DFT results

## methylated amorphous SiO$_{2}$ as a model for SiOCH, with 2.8 Si–CH$_{3}$ nm⁻² and 1.4 OH nm⁻², reaction [C2H2O2]H* + RuO4 → [C2H2O2]ORuO2(OH)* at a full inhibitor layer of acetic acid (bound by AcOH + OH* → C2H3O2* + H2O; 0.7 per nm²), lateral cell area: 1.45 nm²
rev-vdW-DF2//r2SCAN+rVV10 results
remark: not checked against measurements; one patch of a glass that a learned potential made; the slab may have a lower form
TS energy relative to separated reactants: 0.88 eV
E$_{TS}$ − E$_{IS}$, with the adsorbed state as initial state (IS): 1.34 eV
energy change of reaction from isolated reactants to adsorbed products: -0.57 eV

## InGaZnO$_{4}$ with an amorphous structure, In atom (neighbours O at 2.00, 2.01, 2.03 and 2.09 Å; nearest metal Zn at 3.04 Å; 1.96 Å from the defect) at an O vacancy (charge +2; the missing O was bonded to 2 In and 1 Zn; nearest metals In at 2.0 Å, In at 2.1 Å, Zn at 2.8 Å, Zn at 3.5 Å and Ga at 3.6 Å)
r2SCAN results
remark: not checked against measurements; a learned potential made the glass; includes a lasting rearrangement of the glass; without the cell's charged background, about 0.2 eV higher per unit of positive charge; with the core hole its sign may differ
initial-state In 1s core-level shift (CLS) from the mean In binding energy in the defect-free film: 0.41 eV
initial-state In 1s core-level binding energy shift relative to the same atom in the defect-free structure: 0.84 eV